[RPBE] Sn at the Σ3 (112)[1-10] symmetric tilt grain boundary in fcc Ir, one solute atom per 0.72 nm² (remark: the same calculation in r2SCAN missed its lab check): E_seg at the most favorable segregation site, relative to a substitutional site in bulk Ir (negative if bound) = -0.58 eV
[DFT-PBEsol] Ni at the Ir(111)/TaN(0001) coincidence interface with Ta-terminated WC-type TaN, one solute atom per 1.02 nm², matched at 16:13 surface cells, rotated by 13.9°, TaN strained by 2.7% and 2.7% (remark: not checked against measurements; an idealized interface, with no sites tried inside the TaN): E_seg at the most favorable segregation site, relative to a substitutional site in bulk Ir (negative if bound) = -0.38 eV
[DFT-r2SCAN] magnesium at the coincidence interface joining Ir(111) to bcc Ta(110), substituting on the most open Ir site, one solute atom per 0.77 nm², matched at 6:5 surface cells, rotated by 19.5°, Ta strained by 0.8% and -1.3% (remark: not checked against measurements; an idealized interface, with no sites tried inside the Ta): E_seg vs. substitutional solute in bulk Ir (E_seg < 0: segregation favored) = 0.92 eV
[DFT-r2SCAN] Ti at the Ir/α-Al2O3 coincidence phase boundary, (111) plane of Ir against the Al-terminated (0001) plane of α-Al2O3, substituting on the most open Ir site, one solute atom per 0.77 nm², matched at 3:1 surface cells, rotated by 30°, Al2O3 strained by -1.1% and -1.1% (remark: not checked against measurements; an idealized interface, with no sites tried inside the Al2O3; the cell's two interfaces act on each other across the thin layer): E_seg vs. substitutional solute in bulk Ir (E_seg < 0: segregation favored) = 0.14 eV